Calculated properties

Task: estimate the HSE result for W on In's site next to a vacancy of Zn in InGaZnO4 [P2/m] (Ga and Zn ordered in rows, charge +2, spin 1/2, on the In site with 6 O at a mean 2.19 Å, about C1 symmetry, nucleus: In with 6 O at 2.13 to 2.29 Å, 3.27 Å from the atom with the most spin) (remark: not fully relaxed; the isotropic part lacks core polarization).
Answer: isotropic ¹¹⁵In hyperfine coupling a -12.1 MHz and axial ¹¹⁵In hyperfine coupling b (A∥ = a + 2b) -0.17 MHz

Task: estimate the DD-r2SCAN result for Ni on Si's site in 3C-SiC [F-43m] (net spin 1 μB at charge +1 and 2 μB at charge 0) (remark: such values missed their lab check).
Answer: relaxation energy (charge +1, from the geometry of charge 0) 0.26 eV, Huang Rhys factor (charge +1, from the geometry of charge 0) 4.2, effective phonon energy (charge +1, along the +1/0 configuration coordinate) 52 meV, relaxation energy (charge 0, from the geometry of charge +1) 0.29 eV, Huang Rhys factor (charge 0, from the geometry of charge +1) 4.4 and effective phonon energy (charge 0, along the +1/0 configuration coordinate) 57 meV

Q: What does PBE0-D3(BJ) on r2SCAN+rVV10 geometries give for the reaction Si-C + H2O → Si-OH + H-C of one molecule with one Si-C bond in non-crystalline silicon oxycarbide containing 9 atom % C but no H (simulation cell Si$_{42}$C$_{10}$O$_{64}$) (mean from a sample of 3 typical bonds) (remark: the same calculation in r2SCAN+rVV10 missed its lab check on reaction energies; the glass is a bond-switching model)?
A: The reaction energy (from the free gas and the empty glass, negative if favourable) is 0.74 eV.

Task: estimate the ωB97M-V/SMD//B3LYP-D4 result for the transformation of Cl$_2$ plus Ga(OH)$_2$(PH$_2$)(H$_2$O) into PH$_2$Cl plus GaCl(OH)$_2$(H$_2$O) under aqueous conditions (1 M undissociated species in pure water, implicit solvent only) (remark: checked against only a few measurements).
Answer: Gibbs energy of reaction at 25 °C -270.4 kJ/mol and electronic energy of reaction -270.0 kJ/mol

Q: What does r²SCAN give for interstitially incorporated Ru in amorphous Al$_3$O$_3$N (total charge +3, E$_F$ halfway between the band edges, sample mean over cells with the metal at each cell's lowest-energy site) (remark: not checked against measurements; a learned potential made the glass)?
A: The solution energy (against bulk Ru) is 5.04 eV and the solution energy (against a free Ru atom) is -1.23 eV.

Task: estimate the transition-state theory on r2SCAN+rVV10 (no better than guessing on published processes) result for the initial uptake of dicarbonyl(cyclopentadienyl)cobalt after the inhibitor acetylacetone (enol) (100 Pa; a layer with a one-molecule gap in each cell wherever it stays) on bare Ru(0001) versus methylated amorphous SiO$_2$ (SiOCH model) with 2.8 Si-CH$_3$ per nm² and 1.4 OH per nm² (p$_{precursor}$ = 10 Pa) (remark: this method missed its lab check on sticking probabilities; first steps on ideal surfaces, not a film's selectivity; one patch of a glass that a learned potential made; the slab may have a lower form; this approach missed its lab check on selectivity; uptake on Ru(0001) is rough).
Answer: log10 of the uptake rate on Ru(0001) over that on SiOCH (150 °C) 19.4, log10 of the uptake rate on Ru(0001) over that on SiOCH (250 °C) 15.9 and log10 of the uptake rate on Ru(0001) over that on SiOCH (350 °C) 13.9

Task: estimate the LAK on r2SCAN geometries result for an O atom (bonded to 4 Zn; 3.96 Å from the defect) at interstitial H (charge +1; as a hydroxyl; nearest metals Zn at 2.4 Å, Zn at 2.6 Å, Zn at 2.6 Å, Zn at 2.6 Å and Zn at 2.7 Å) in amorphous Ga-Zn-O with Ga:Zn = 1:5 (remark: such values missed their lab check; a learned potential made the glass).
Answer: quadrupole coupling C_Q of ¹⁷O 1.47 MHz

Q: What does PBEsol on HSE06 geometries give for a C dangling bond (backed by three Si) (charge 0; spin moment 1 μB; 0.8 Å into the 4H-SiC from the interface; nearest its centre are C at 0.0 Å, Si at 1.8 Å and Si at 1.8 Å) in a stack of nitrided 4H-SiC(11-20)/SiO$_2$ stack (remark: atoms' shifts narrowly missed their lab check; one small model of the interface)?
A: The initial-state C 1s binding-energy shift caused by the defect (one atom 0.0 Å from the defect's centre) is 0.43 eV, the initial-state Si 2p binding-energy shift caused by the defect (mean over 3 atoms 1.8 Å from the defect's centre) is -0.06 eV, the initial-state O 1s binding-energy shift caused by the defect (one atom 2.8 Å from the defect's centre) is -0.02 eV, the initial-state C 1s binding-energy shift caused by the defect (mean over 3 atoms 2.9 Å from the defect's centre) is 0.07 eV, the initial-state O 1s binding-energy shift caused by the defect (one atom 2.9 Å from the defect's centre) is -0.03 eV and the initial-state N 1s binding-energy shift caused by the defect (one atom 3.0 Å from the defect's centre) is -0.01 eV.

Q: What does a collision-limit estimate on r2SCAN-D4//PBE0-D3(BJ) give for the gas-phase reaction Sc(iPr-fmd)3 → Sc(iPr-fmd)2 + iPr-fmd (iPr-fmd: N,N'-diisopropylformamidinato) (remark: not checked against measurements)?
A: The log10 of an upper bound on the high-pressure rate constant in s⁻¹ (200 °C) is -26.3, the log10 of an upper bound on the high-pressure rate constant in s⁻¹ (300 °C) is -17.6 and the log10 of an upper bound on the high-pressure rate constant in s⁻¹ (400 °C) is -11.6.

Task: estimate the LDA result for anatase TiO2 ((100) film at -1% biaxial strain, space group Imma, the ideal anatase cell's axes, single domain at 0 K and fixed strain) (remark: the same calculation in r2SCAN+rVV10 missed its lab check).
Answer: permittivity between fields of ±1 MV/cm (normal to the film) 59.9, polarization induced by 1 MV/cm (normal to the film) 5.21 μC/cm² and energy density stored at 1 MV/cm (normal to the film) 2.59 J/cm³

Q: What does r2SCAN with HSE06 band edges give for a P substitutional on Zr in tetragonal zirconium oxide (remark: this method missed its lab check)?
A: The highest stable charge is 1 e and the lowest stable charge is -1 e.

Task: estimate the harmonic transition-state theory on r2SCAN+rVV10//rev-vdW-DF2 result for SiCl$_2$I$_2$* → SiClI$_2$* + Cl* on the Si-terminated (10-11) surface of hexagonal MoSi$_2$ (remark: the same calculation in rev-vdW-DF2 missed its lab check on barriers; the surface itself rearranges; an earlier saddle may be higher).
Answer: log10 of the backward rate constant in s⁻¹ (300 °C, per site at unit coverages) -2.5

Task: estimate the ωB97M-V//r2SCAN+rVV10 result for bis(tert-butylimido)bis(dimethylamido)molybdenum adsorbed on a full inhibitor layer of acetylacetone (enol) (bound by Hacac + NH2* → C5H7O2* + NH3; 3.4 per nm²), less one molecule per cell, on amorphous Si$_3$N$_4$ with surface densities of 4.3 NH$_2$ and 4.3 NH per nm² (slab cell with a surface area of 1.16 nm²) (remark: not checked against measurements; crowded by its periodic images; one patch of a glass that a learned potential made; the slab has a lower form).
Answer: molecular adsorption energy (negative if bound) -1.00 eV

Task: estimate the B2GP-PLYP-D3(BJ)//ωB97X-D3(BJ) result for the gas-phase dissociative ionization e⁻ + GeMe3I → GeMe2I + CH3⁺ + 2 e⁻ (remark: not checked against measurements).
Answer: thermochemical threshold energy at 0 K 13.07 eV

Q: What does a mean-field microkinetic model on r2SCAN+rVV10//rev-vdW-DF2 (worse than guessing on published processes) give for thermal ALD of Ru on the Ru(0001) surface from bis(ethylcyclopentadienyl)ruthenium(II) and H$_2$O (doses: 10 Pa for 2 s then 100 Pa for 10 s, with 5 s purges) (remark: this model missed its lab check; the model has no sink for the precursor's carbon, so any that stays limits growth; no sign that the precursor is stable)?
A: The highest temperature of the ALD window (scanned from 50 to 400 °C) is 400 °C.

Q: What does TASK give for defect complex V_O + 2 H near the heterointerface of an amorphous HfO$_2$ film on amorphous InGaZn$_4$O$_7$ (5.4 Å into the a-HfO$_2$ from interface 1) (remark: one site in one model; one charge is only metastable; the passivant doesn't stay bonded at the defect; the defect moves or rebonds away from this site; the same calculation in HSE06 missed its lab check)?
A: The transition level above valence band of amorphous InGaZn4O7 (+4/+2) is 2.27 eV.